{"formula": "low-density non-crystalline InGaZnO4 (mass density 5.24 g/cm³)", "case": "O atom (bonded to 1 In, 1 Ga and 1 Zn; 3.60 Å from the defect) at an O vacancy (charge 0; the missing O was bonded to 1 In and 3 Zn; nearest metals Zn at 1.8 Å, In at 1.9 Å, Zn at 2.3 Å and Zn at 2.7 Å)", "xc": "LAK on r2SCAN geometries", "remark": "such values missed their lab check; a learned potential made the glass", "oxygen-17 quadrupolar coupling C_Q [MHz]": 4.37}